Formula & Space group & System & Functional & Remark & Result \\
\hline
V2Se5 & No. 139 & at p = 1.5 GPa & PBE & - & D(E) averaged from about 0.2 eV below to about 0.2 eV above EF 0.745 states/eV per atom \\
TiN & - & -0.75% (001) biaxial strain & LDA & - & D(E) averaged from about 0.2 eV below to about 0.2 eV above EF 0.386 states/eV per atom; ⟨vF⟩ 7.537 10⁵ m/s; strain energy 2.384 meV per atom; mean biaxial stress (tension positive) -6.071 GPa \\
ZrTiSi4 & F222 & +3% uniaxial strain along [001] & PET-MAD-S 1.6 (machine-learned potential) & - & strain energy 10.31 meV per atom; σ_uniaxial (tensile > 0) 6.940 GPa \\
B2Te5 & No. 87 & - & PBE & without LO-TO splitting & top zone-centre optical mode 619 cm^-1 \\
Ba2CaIrO6 & No. 225 & - & PBEsol & - & ΔEf -2.21 eV atom⁻¹ \\
ZrWTe8 & P422 & +1.6% uniaxial strain along [110] & LDA & - & D(E) averaged from about 0.2 eV below to about 0.2 eV above EF 0.281 states/eV per atom \\
Cu3HgC & No. 221 & +1.2% (001) biaxial strain & MACE-MPA-0 (machine-learned potential) & - & lowest optical phonon frequency at Γ (imaginary shown as negative) 78.74 cm^-1 \\
BaAl2PbO6 & No. 155 & - & PBE & doubtful & average of the 3 shortest interatomic distances from the Pb site 2.233 angstrom \\